Computed values

* CsAuSe3(001) surface (C2/c, No. 15), 7.1 Å thick: HSE06 E_vac − E_VBM 5.35 eV
* CdSiPAs(010) surface (Cc, No. 9), 12.2 Å thick: PBEsol conduction band minimum below the vacuum level 4.37 eV
* Ca2HgBr6 (C2/m), sheet, 2 layers: LDA E_vac − E_VBM 7.48 eV
* Ti2W (P-3m1, No. 164), neutral Ti_W, 27-atom host supercell: HSE12s density of states within about 0.4 eV of the Fermi energy 1.087 states/eV per atom
* Na5HCl4 (I4/mmm, No. 139), neutral F_i, 30-atom host supercell: PBEsol+D3(BJ) (remark: doubtful) net magnetic moment of the simulation cell (spin only) 0.180 μB, maximum local spin moment 0.059 μB
* L12 Ni3Sn (Pm-3m), Lu substituting for Sn, 1 in 8: r²SCAN+rVV10+SOC density of states within about 0.4 eV of the Fermi energy 0.797 states/eV per atom
* Sn3Si2 (Imma): PBEsol isotropic aggregate V_S 2.474 km/s, Debye temperature derived from elastic moduli 269.3 K
* TaNb2VN4 (P-6m2, No. 187), Ti_V, 1 of 4 replaced: PET-OMat-S (machine-learned potential) energy of substitution -1.14 eV
* HfZr3O (R-3m, No. 166), F_O, 1 of 7 replaced: HSE06 density of states within about 0.4 eV of the Fermi energy 0.575 states/eV per atom
* Mg5PtZn4 (P4/mmm, No. 123), Li_Mg (next to 6 Mg and 8 Zn), 1 of 20 replaced: r2SCAN (remark: doubtful) density of states within about 0.4 eV of the Fermi energy 0.252 states/eV per atom
* W2Al3Ge (Amm2, No. 38): PET-OMAD-S (machine-learned potential) formation energy per atom 0.01 eV per atom
* LiCu2TaS4 (P-42m): HSE06 (remark: doubtful) direction-averaged hole mass m_h (harmonic mean) 0.889 m_0
* MgCd2S3 (Immm, No. 71): r2SCAN lattice constant a 3.802 Å, lattice constant b 5.381 Å, c-axis lattice parameter 11.43 Å
* Sr3CaAu6Ag2 (F222): r2SCAN (remark: doubtful: the cell and its end members may not have kept one structure) energy relative to the composition-weighted average of Sr2Au3Ag and Ca2Au3Ag in their Fmmm forms 5.310 meV per atom
* ScIn5CN5 (P1), close pair: OFR2 (remark: doubtful: it includes the strain energy of another functional's geometry) pair binding energy (negative = bound) -0.438 eV
* chalcopyrite CdGeP2 (I-42d), Rh substituting for Cd, 1 in 8: optPBE-vdW energy of substitution 0.22 eV